Computed values

At the DD-RSH-CAM level, interstitial Mg in B-Nb2O5 (C2/c) (remark: a lower state may be missing; this method missed its lab check) shows a (2+/+) double donor level below the conduction band of 0.49 eV.

According to DFT-HSE06, O interstitial in low-density amorphous InGaZnO4 (5.53 g/cm³) (where, in charge state 0, a peroxide bond joins an O lying 1.96 Å from Zn and 2.13 Å from In to an O lying 2.18, 2.24 and 2.33 Å from three In atoms) (remark: a learned potential made the glass; not checked against measurements, and a related check on crystals missed; the RPA puts such levels lower in energy; one site in one model; includes a lasting rearrangement of the glass) has a (0/2−) transition level below the conduction band of 0.91 eV.

At the DFT-HSE06 level, V_O in a-Ga-Zn-O (Ga:Zn = 2:1) (mean value for 9 oxygen sites, each 3-fold coordinated by gallium) (remark: a learned potential made the glass; not checked against measurements; the RPA puts such levels lower in energy) shows an E_CBM − ε(+2/0), with any energy-lowering hop made in each charge state of 0.28 eV.

According to DD-PBE0, interstitial oxygen in amorphous indium gallium oxide (In:Ga = 2:1) (site in which it sits as a peroxide ion with charge 0, the two O atoms having In neighbours at 2.18, 2.23, 2.26 Å and at 2.17, 2.43, 2.56 Å respectively) (remark: a learned potential made the glass; not checked against measurements, and a related check on crystals missed; a single hole may be bound too weakly; one site in one model; a lower form of another sort isn't counted) has a (−/2−) double acceptor level below the conduction band of 2.03 eV and a (−/2−) double acceptor level above the valence band of 1.31 eV.

According to r2SCAN+rVV10, an adatom of Zr on free-standing monolayer h-BN (remark: the electrons may not be bound; the conduction band edge is a weakly bound state; such values missed their lab check) has a (0/−) acceptor level below the conduction band of 0.21 eV.

According to DD-PBE0, interstitial H in amorphous In-Sn-Zn oxide (In:Sn:Zn = 4:1:1) (150-atom sample no. 2) (remark: a learned potential made the glass; not checked against measurements) has an E_c − E(+1/-1) between the ground-state sites of the two charge states (q = -1: hydride only) of -0.99 eV and a trap depth below E_C of the (+1/-1) level, with the energetically preferred site taken for each charge of -0.80 eV.

According to DFT-r2SCAN, interstitial H in amorphous In-Sn-Zn oxide (In:Sn:Zn = 1:1:1) (150-atom sample no. 4) (remark: a learned potential made the glass; not checked against measurements; the RPA puts such levels lower in energy; the trap may ionise in a larger cell) has a trap depth below E_C of the (+1/-1) level, with the energetically preferred site taken for each charge of -1.03 eV.

At the DFT-HSE06 level, interstitial H in amorphous In-Hf oxide (In:Hf = 5:1) (155-atom sample no. 2) (remark: a learned potential made the glass; not checked against measurements; the RPA puts such levels lower in energy) shows an E_c − E(+1/-1) between the ground-state sites of the two charge states (q = -1: hydride only) of -0.96 eV and a trap depth below E_C of the (+1/-1) level, with the energetically preferred site taken for each charge of -0.76 eV.